First-principles data

Q: What does r2SCAN+rVV10 give for the reaction Ru(PhEt)(Et-chd) → RuC8H12* + C8H10* (Ru(PhEt)(Et-chd) = (1-ethyl-1,4-cyclohexadiene)(ethylbenzene)ruthenium) on a-Ta2O5 (4.7 OH/nm²) (surface cell area 1.27 nm²) (remark: crowded by its periodic images; one patch of a glass that a learned potential made; the saddle may be that of another motion; the slab has a lower form)?
A: The Bader atomic charge of the O atom taking part in the reaction, at the transition state is -1.21 e and the Bader atomic charge of the Ru atom taking part in the reaction, at the transition state is 0.46 e.

Task: estimate the r2SCAN result for an H atom (neighbours Zn at 1.73 Å (which has 4 O); nearest O at 2.21 and 2.54 Å) at interstitial H (charge 0; as H on metal; nearest metals Zn at 1.7 Å, In at 2.7 Å, In at 2.7 Å, In at 2.8 Å and In at 3.0 Å) in amorphous 4:1:1 indium-gallium-zinc oxide (remark: a learned potential made the glass; this form is never the stable one in HSE06).
Answer: isotropic hyperfine coupling a_iso(¹H) 844 MHz, principal ¹H hyperfine coupling constant of least magnitude 843 MHz, principal value of A(¹H) with the second-largest magnitude 844 MHz and strongest principal hyperfine coupling to the hydrogen-1 nucleus 844 MHz

Q: What does r2SCAN+rVV10//rev-vdW-DF2 give for the reaction Ir(CO)2* → Ir(CO)* + CO* on Ir(211) (remark: this method puts whole depositions too far uphill)?
A: The Δ_rE for separately adsorbed species is -0.41 eV.

Q: What does RPBE give for H at the coincidence interface of Cu(111) with Ti(0001) (one solute atom per 0.66 nm², matched at 4:3 surface cells, rotated by 30°, Ti strained by -0.6% and -0.6%) (remark: not checked against measurements; an idealized interface, with no sites tried inside the Ti)?
A: The solute trapping energy at the most stable trap site relative to an interstitial site in bulk Cu, negative if trapped is -0.87 eV.